1. Ni1 Ru2 Si2 (space group Pmma): r²SCAN ΔEf -0.30 eV atom⁻¹
2. CuGa3Al2O8 (space group Imm2), F substituting for O (next to 2 Al and 2 Ga), 1 in 16: SevenNet-0+D3(BJ) (machine-learned potential) substitutional energy 1.18 eV
3. SrAlSiN3 (space group P21): HSE06 calculated largest energy gap near the Fermi level 4.614 eV, calculated energy gap between occupied and unoccupied states 4.614 eV
4. molybdenum(IV) oxide, (111)-oriented film, thickness ≈ 8 Å, S substituted for the outermost O: LDA magnetic moment 0.18 μ_B/atom
5. Ag1 In1 Sr1 Zn2(100) (space group Imm2), 8.6 Å thick film: HSE06 (remark: doubtful: it includes the strain energy of another functional's geometry) surface energy 0.73 J m⁻²
6. Pt4 S1 Se5 Te2 (space group P1): r²SCAN+D3(BJ) ΔEf -0.43 eV atom⁻¹
7. PbBiO2F (space group P21/m), (001) surface, 14.4 Å film: PBEsol IP 4.59 eV
8. Au3 In1 Pd1 (space group Cmcm): PBEsol cell volume per atom 17.1 Å3/atom
9. O3 Sn1 Ti1 (space group P1̄), Ga substitutional on Sn, 1-in-6 replacement: HSE06 a-axis length 3.638 Å, lattice constant b 6.429 Å, lattice parameter c 6.861 Å, average bond length at the dopant site (3 nearest neighbors) 1.930 Å, atomic volume change ΔΩ/Ω0 -0.499 %
10. MgAu7Al2 (space group Fmmm), Li substituting for Au (11-fold site), 1 in 21: PBEsol a-axis length 6.039 Å, lattice constant b 6.006 Å, lattice parameter c 19.38 Å, average bond length at the dopant site (11 nearest neighbors) 2.860 Å, atomic volume change ΔΩ/Ω0 -0.194 %
11. Au3 Nb1 Te4 (space group P4̄3m), As substitutional on Te, 1-in-16 replacement: r²SCAN a-axis length 6.264 Å, average bond length at the dopant site (4 nearest neighbors) 2.520 Å, atomic volume change ΔΩ/Ω0 -0.733 %
12. C1 N1 Nb1 Ta1 (space group P3m1), Sb substitutional on Ta (next to 6 C), 1-in-12 replacement: r²SCAN a-axis length 3.034 Å, lattice parameter c 16.54 Å, average bond length at the dopant site (6 nearest neighbors) 2.308 Å, atomic volume change ΔΩ/Ω0 0.998 %
13. tellurium(IV) oxide (space group C2/c), vanadium substitutional on Te, 1-in-8 replacement: rVV10 substitutional energy -3.18 eV
14. TiCo2Al3 (space group P4/mmm), (110) surface, 7.9 Å film: MACE-MPA-0 (machine-learned potential) surface energy 1.89 J m⁻²
15. B2 ruthenium monosilicide, W substitutional on Si, 1-in-16 replacement: WC near-Fermi-level density of states (DOS, window half-width ≈ 0.4 eV) 0.412 states/eV per atom
16. Co (space group Fm-3m): HISS calculated bandgap 0.00 eV [experiment: band gap 0 eV (A1, metallic, no gap)]